Computed values

- SrNbRuAs2 [I-4m2]: r²SCAN bare intraband plasma frequency ħω_p 2.67 eV, minimum principal-axis bare plasma energy ħω_p,min 1.05 eV, energy of the lowest plasmon mode 16.56 eV, percentage of solar radiation absorbed by an opaque slab 54 %, light transmittance τv of a 10 nm layer 34 %, energy width ΔE of the hyperbolic window 0.00 eV
- YMo2 [Fd-3m]: r²SCAN ΔEf 0.16 eV atom⁻¹
- Ba3Al2Si4 [C2/m]: r²SCAN rigidity modulus 36.5 GPa, elastic modulus (E) 88.1 GPa, Poisson coefficient 0.21, mass per unit volume 4.08 g/cm³, bulk modulus of elasticity 49.3 GPa, universal anisotropy index A^U 0.52
- Rb2TaI2Br4 [Fmmm]: r2SCAN+rVV10 hole effective mass along [001] 7.6 m_e, hole effective mass along [010] 8.2 m_e
- NH4CaBr3 [Pnma]: r2SCAN+rVV10 density of states effective mass for electrons 0.38 m_e, Nc at 300 K 5.8e+18 cm⁻³, energy separation to the next conduction band 0.05 eV, hole effective mass mp* 1.6 m_e, hole DOS mass mdh 1.6 m_e, effective density of states in the valence band at 300 K 5.1e+19 cm⁻³
- SrCaGeS4 [P2_1/m]: HSE06 computed minimum direct band gap 3.60 eV, computed band gap with SOC 3.39 eV
- KNa2ZnF6 [P2_1/c]: r²SCAN D(EF) 0.47 per eV per atom
- Fe4Ni3Pd [Pmma]: r²SCAN ΔEf -0.06 eV atom⁻¹
- Tl2AgCuCl6 [I4/mmm]: r2SCAN+U+rVV10 Tl 6s PDOS at EF (states/eV/Tl atom) 0.00, Tl 6p PDOS at EF (states/eV/Tl atom) 0.001, Ag 4d PDOS at EF (states/eV/Ag atom) 0.35, Cu 3d PDOS at EF (states/eV/Cu atom) 0.19, Cl 3p PDOS at EF (states/eV/Cl atom) 0.16
- Bi4MgO8 [P1]: r2SCAN shifted to the HSE06 gap refractive index at 589 nm for light polarized at 19° to a 2.48, refractive index at 589 nm in a direction 15° from the b axis 2.66, n(589 nm) at 30° from c 2.95
- PbCeWO6 [P-31c]: HSE06 computed minimum direct band gap 2.73 eV, computed band gap with SOC 2.53 eV, computed direct band gap with SOC 2.59 eV
- Mg6ZnCrO8 [P4/mmm]: r2SCAN+U bare intraband plasma frequency ħω_p 1.85 eV, minimum principal-axis bare plasma energy ħω_p,min 0.72 eV, energy of the lowest plasmon mode 1.45 eV, transparency bandwidth above the plasmon resonance 4.34 eV, percentage of solar radiation absorbed by an opaque slab 82 %, light transmittance τv of a 10 nm layer 98 %
- PbMnIn2Br6 [P2_1/c]: r2SCAN+U+rVV10 average Bader charge of Pb 1.20 e, average Bader charge of Mn 1.36 e, average Bader charge of In 0.75 e, average Bader charge of Br -0.68 e
- C3H9Cl4SSb [C2/c]: r2SCAN+rVV10 electron mass 14° off the [101] direction 1.1 m_e, electron effective mass along b 3.3 m_e, electron mass 18° off the [10−1] direction 5.4 m_e
- Cd2SnSiAs4 [I-4]: r2SCAN+rVV10 electron effective mass 0.06 m_e
- BaGaAl [C2]: r²SCAN reflectivity (450 nm) 52 %, reflectivity (550 nm) 49 %, reflectivity (633 nm) 47 %, reflectivity (650 nm) 47 %
- ZrCuSi2 [P4/nmm]: r²SCAN minimum copper–silicon bond distance d_min 2.38 angstrom, shortest Si–Si distance 2.61 angstrom, minimum zirconium–silicon bond distance d_min 2.76 angstrom
- C5H3BrN2S [P2_1/c]: HSE06 computed bandgap 4.23 eV
- NiCu3 [P-6m2]: r²SCAN ΔEf 0.03 eV atom⁻¹
- Na5ErMo4O16 [I4_1/a]: r²SCAN ratio of bulk to shear moduli (K/G) 2.33, longitudinal wave velocity 4.63 km s⁻¹, transverse sound velocity 2.42 km s⁻¹, vm 2.70 km s⁻¹, Debye temperature θD 334 K, minimum lattice thermal conductivity 0.91 W/(m·K)
- Ti3VRu2 [P4/mmm]: r²SCAN interband ε2 at 0.5 eV 41, interband ε2 at 0.75 eV 24, interband ε2 at 1 eV 21, interband ε2 at 1.25 eV 25, interband ε2 at 1.5 eV 31, interband ε2 at 2 eV 32
- LaNiAs2 [Cmcm]: r²SCAN 5d-projected electron count per La site in the occupied bands 2.1, 4f-projected electron count per La site in the occupied bands 0.2, barycentre of the filled part of the La 4f band referenced to the Fermi energy -1.86 eV, 3d-projected electron count per Ni site in the occupied bands 8.8, barycentre of the filled part of the Ni 3d band referenced to the Fermi energy -2.23 eV, 4s-projected electron count per As site in the occupied bands 1.6
- Zr6IrIn [R-3]: r²SCAN Fermi-level density of states g(EF) in the presence of SOC 1.03 per eV per atom
- Ta5Mo [P2/m]: r²SCAN colour parameter L* 76, redness (a*) 1, CIE 1976 b* coordinate -1, chroma in the CIE L*a*b* colour space 1
- Mo2NiP [C2/m]: r²SCAN (remark: metallic, and in good metals electrons carry most of the heat) ratio of bulk to shear moduli (K/G) 2.64, longitudinal wave velocity 6.66 km s⁻¹, transverse sound velocity 3.34 km s⁻¹, vm 3.75 km s⁻¹, Debye temperature θD 474 K, minimum lattice thermal conductivity 1.3 W/(m·K)
- CsUTe2Cl [P21/m]: r2SCAN+rVV10 electron effective mass 8.00 m_e
- MgV8O20 [Pm]: r2SCAN+U+rVV10 free-carrier plasma frequency 0.34 eV, Fermi-surface rms average of vF 0.69 ×10⁵ m/s, electrical resistivity times electron MFP 335 ×10⁻¹⁶ Ω m², minimum plasma energy ħω_p 0.06 eV, maximum plasma frequency 0.58 eV, resistivity–mean free path product along the best axis 122 ×10⁻¹⁶ Ω m²
- Cs2KCa2Cl7 [I4/mmm]: r2SCAN+rVV10 Bader volume averaged over Cs sites 39.4 Å³, Bader volume averaged over K sites 25.5 Å³, Bader volume averaged over Ca sites 12.4 Å³, Bader volume averaged over Cl sites 35.8 Å³
- HoNi4Au [F-43m]: r²SCAN interband ε2 at 0.5 eV 65, interband ε2 at 0.75 eV 48, interband ε2 at 1 eV 53, interband ε2 at 1.25 eV 41, interband ε2 at 1.5 eV 39, interband ε2 at 2 eV 24
- Cs2AgGaCl6 [Fm-3m]: r2SCAN+rVV10 computed bandgap 1.44 eV
- SrCa7Mn5Ti3O24 [Cm]: r2SCAN+U ΔEf -2.87 eV atom⁻¹
- Sr6Ag2Ga [Fmmm]: r²SCAN colour parameter L* 86, redness (a*) -6, CIE 1976 b* coordinate 24, chroma in the CIE L*a*b* colour space 24